Computed values

We ran strained cells' levels (r2SCAN, without spin-orbit coupling) on In2SnSe4 in P-3m1 (temperature: 600, bands: hse06, carriers: holes, doping: 19) and found that its valence-band deformation potential is 1.1 eV. We ran strained cells' levels (r2SCAN, without spin-orbit coupling) on cubic YRhTe in F-43m (temperature: 600, bands: hse06, carriers: holes, doping: 19) and found that its valence-band deformation potential is 1.3 eV. We ran strained cells' levels (r2SCAN, without spin-orbit coupling) on trigonal BiRh3S6 in P-31c (temperature: 900, bands: hse06, carriers: holes, doping: 19) and found that its valence-band deformation potential is 0.7 eV. When monoclinic CuAgAsP3 in P2_1/c is calculated with strained cells' levels (r2SCAN, without spin-orbit coupling), the valence-band deformation potential is 2.7 eV. We ran strained cells' levels (r2SCAN, without spin-orbit coupling) on orthorhombic Ba2ZnSe3 in Pnma (temperature: 300, bands: hse06, carriers: holes, doping: 19) and found that its valence-band deformation potential is 0.8 eV. We ran strained cells' levels (r2SCAN, without spin-orbit coupling) on LiTiPtIn in F-43m (temperature: 600, bands: hse06, carriers: holes, doping: 19) and found that its valence-band deformation potential is 0.8 eV. When orthorhombic Cu2HgSiTe4 in Pmn2_1 is calculated with strained cells' levels (r2SCAN, without spin-orbit coupling), the valence-band deformation potential is 2.5 eV. We ran strained cells' levels (r2SCAN, without spin-orbit coupling) on orthorhombic HgP2 in Pna2_1 (temperature: 300, bands: hse06, carriers: holes, doping: 19) and found that its valence-band deformation potential is 2.0 eV. We ran strained cells' levels (r2SCAN, without spin-orbit coupling) on Ti3Nb3SbTe13 in R3m (temperature: 600, bands: hse06, carriers: holes, doping: 21) and found that its valence-band deformation potential is 1.0 eV. When monoclinic TeSe2 in P2/c (temperature: 300, bands: hse06, carriers: holes, doping: 19) is calculated with strained cells' levels (r2SCAN, without spin-orbit coupling), the valence-band deformation potential is 1.0 eV. We ran strained cells' levels (r2SCAN, without spin-orbit coupling) on tetragonal HgAsP in P4_12_12 (temperature: 600, bands: hse06, carriers: holes, doping: 19) and found that its valence-band deformation potential is 2.1 eV. When rhombohedral Li4BaSe3 in R-3m (temperature: 300, bands: hse06, carriers: holes, doping: 19) is calculated with strained cells' levels (r2SCAN, without spin-orbit coupling), the valence-band deformation potential is 2.1 eV. When rhombohedral Ag3Au3Sn10P12 in R3m (temperature: 600, bands: hse06, carriers: holes, doping: 19) is calculated with strained cells' levels (r2SCAN, without spin-orbit coupling), the valence-band deformation potential is 3.1 eV. We ran strained cells' levels (r2SCAN, without spin-orbit coupling) on BaNb2Te4 in Pbcm (temperature: 600, bands: hse06, carriers: holes, doping: 19) and found that its valence-band deformation potential is 1.5 eV. When tetragonal Cu2HgTiSe4 in I-42m (temperature: 600, bands: hse06, carriers: holes, doping: 19) is calculated with strained cells' levels (r2SCAN, without spin-orbit coupling), the valence-band deformation potential is 1.3 eV. We ran strained cells' levels (r2SCAN, without spin-orbit coupling) on Zr7I6Br8 in R3 (temperature: 900, bands: hse06, carriers: holes, doping: 19) and found that its valence-band deformation potential is 0.6 eV. We ran strained cells' levels (r2SCAN, without spin-orbit coupling) on orthorhombic Cu2TiSe3 in C222 (temperature: 600, bands: hse06, carriers: holes, doping: 19) and found that its valence-band deformation potential is 0.9 eV. We ran strained cells' levels (r2SCAN, without spin-orbit coupling) on cubic AcAs in Fm-3m (temperature: 300, bands: hse06, carriers: holes, doping: 19) and found that its valence-band deformation potential is 2.9 eV. We ran strained cells' levels (r2SCAN, without spin-orbit coupling) on orthorhombic MgCdSb2 in P2_12_12_1 (temperature: 900, bands: hse06, carriers: holes, doping: 19) and found that its valence-band deformation potential is 1.4 eV. When tetragonal CuAuGaAlTe4 in I-4 (temperature: 600, bands: hse06, carriers: holes, doping: 19) is calculated with strained cells' levels (r2SCAN, without spin-orbit coupling), the valence-band deformation potential is 1.9 eV. We ran strained cells' levels (r2SCAN, without spin-orbit coupling) on PtGeTe in P213 (temperature: 300, bands: hse06, carriers: holes, doping: 19) and found that its valence-band deformation potential is 2.0 eV. When Ag2MgSiTe4 in I-42m (temperature: 600, bands: hse06, carriers: holes, doping: 19) is calculated with strained cells' levels (r2SCAN, without spin-orbit coupling), the valence-band deformation potential is 1.7 eV. We ran strained cells' levels (r2SCAN, without spin-orbit coupling) on cubic La3Au3Bi2Sb2 in I2_13 (temperature: 900, bands: hse06, carriers: holes, doping: 19) and found that its valence-band deformation potential is 0.8 eV. We ran strained cells' levels (r2SCAN, without spin-orbit coupling) on monoclinic YBiO4 in P2/c and found that its valence-band deformation potential is 1.5 eV.